First-principles data

formula & symmetry & system & theory & remark & result \\
\hline
AlLa₂O₆Ru & #87 & - & r²SCAN & - & net spin moment 0.10 Bohr magnetons per atom \\
N₂OTi₂ & #36 & - & GGA-PBE & - & E_f -1.85 eV atom⁻¹ \\
ordered Sn₀.₅Ge₀.₅S & #8 & +0.75% (001) biaxial strain & DFT-LDA & - & out-of-plane strain ε⊥ for the (001) orientation -0.660 % \\
ordered Ge₀.₃Si₀.₇ & #119 & - & GFN1-xTB (tight binding) & - & shear modulus (VRH average) 42.68 GPa; Young's modulus (Voigt–Reuss–Hill average) 109.1 GPa; elastic stiffness coefficient c11 145.1 GPa; elastic stiffness coefficient c12 39.96 GPa; elastic stiffness coefficient c13 60.88 GPa; elastic stiffness coefficient c33 121.7 GPa \\
Au₂CuSn₃ & #193 & +3% (0001) biaxial strain & PET-MAD-S 1.6 (machine-learned potential) & - & strain energy 13.85 meV/atom; mean in-plane stress σ∥ (positive = tensile) 3.303 GPa \\
wurtzite InN & #186 & pressure: 4.5 GPa & PET-MAD-S 1.6 (machine-learned potential) & - & lowest Γ-point phonon frequency excluding acoustic modes (imaginary reported as negative) 85.52 cm^-1 \\
MoSSe & P3m1 & on the lattice of HfSSe & rev-vdW-DF2 & - & mean carrier speed at the Fermi energy 1.639 10⁵ m/s \\
Pb2HfTiO6 & Pmm2 & - & GGA-PBE & doubtful & directional harmonic mean hole mass ⟨1/mh*⟩⁻¹ 0.562 m₀ \\
CrSe2 & P63/mmc & +1% biaxial strain in the (0001) plane & rev-vdW-DF2 & - & volume per atom 19.1 Å³/atom \\
MgSiNSb & P3m1 & -2% uniaxial strain along [0001] & GGA-PBEsol & - & volume per atom 19.3 Å³/atom \\
CdZn6Se2Te5 & R3m & - & DFT-LDA & - & E_f -0.45 eV atom⁻¹ \\
BaCo2AsPO8 & R3 & -2% biaxial strain in the (0001) plane & GGA-PBE & doubtful & density of electronic states g(E) within roughly 0.4 eV on either side of the Fermi level 0.304 states/eV per atom; spin polarisation near the Fermi level -99.35 % \\
SrCaRu2O6 & Amm2 & +1.6% uniaxial strain along [001] & GGA-PBEsol & doubtful: the k-mesh, or the interpolation on it, may be too coarse & net spin moment 0.04 Bohr magnetons per atom \\
MoCrC2 & P63/mmc & -0.5% biaxial strain in the (0001) plane & PET-OMat-S (machine-learned potential) & - & strain energy 0.951 meV/atom; mean in-plane stress σ∥ (positive = tensile) -3.269 GPa \\
Bi₄GeSe₈Sn & - & 2D slab & PBE+D3(BJ) & doubtful & electron work function 5.57 eV \\
AlIr₄Ti & #216 & at the lattice parameters of TiCo₄Al & GGA-PBEsol & - & density of electronic states g(E) within roughly 0.2 eV on either side of the Fermi level 0.554 states/eV per atom \\
CdO₂Sn & #99 & - & vdW-DF & - & E_f -1.20 eV atom⁻¹ \\
Bi₂Te₃ & - & 2D slab & HSE06@PBE & - & electron affinity 4.33 eV \\
K₂O₇SrV₂ & #139 & - & r²SCAN & - & net spin moment 0.00 Bohr magnetons per atom \\
HfZrTi2S8 & Pm & - & GGA-PBEsol & - & unit-cell edge length a 6.396 Å; lattice parameter b 3.650 Å; unit cell dimension c 9.846 Å; mass per unit volume 4.727 g/cm^3; average nearest-neighbour interatomic distance 2.465 Å; lattice angle β of the conventional cell 108.1 deg \\
InNi₂Sr₂ & #15 & - & GGA-PBE & - & net spin moment 0.00 Bohr magnetons per atom \\
AlCu & #123 & - & PBE+rVV10L & without LO-TO splitting & highest Γ-point phonon frequency 255 cm^-1 \\
HfWO5 & Pm & +1.2% shear strain between [010] and [001] & HSE06@PBE & - & computed electronic band gap 3.31 eV \\
HfO₈Si₃ & #12 & - & PBE0 & - & computed smallest direct gap 6.073 eV \\
Ag₂Au₃Pt & #99 & - & DFT-LDA & - & E_f 0.00 eV atom⁻¹ \\
As₂BIn₃P₂ & #6 & - & GGA-PBEsol & - & E_f 0.09 eV atom⁻¹ \\
L12 GeNi₃ & #221 & - & GGA-PBEsol & - & mean carrier speed at the Fermi energy 1.626 10⁵ m/s \\
BaO₆SrTi₂ & #123 & - & rev-vdW-DF2 & - & average electron effective mass 0.58 m₀ \\
CsKTe & F-43m & - & PET-OMAD-S+D3(BJ) (machine-learned potential) & - & E_f -0.99 eV atom⁻¹ \\
Mo₅N₆Zr & #12 & +1% (010) biaxial strain & PET-OMAD-S (machine-learned potential) & - & volume per atom 10.3 Å³/atom \\
Cu15Al4 & P4/mmm & +4.5% biaxial strain in the (001) plane, other dimensions held & r²SCAN & - & density of electronic states g(E) within roughly 0.4 eV on either side of the Fermi level 0.307 states/eV per atom; strain energy 42.28 meV/atom; mean in-plane stress σ∥ (positive = tensile) 10.78 GPa \\
PbSeTeZn & #156 & - & GGA-PBE & - & average electron effective mass 0.40 m₀ \\